First-principles data

CoC8O4F4·4H2O [P-1]
functional: r²SCAN+U+rVV10
μ_0M_s: 0.13 T

Tl3TaSe4 [I-43m]
functional: r²SCAN
r²SCAN bandgap excluding SOC: 2.45 eV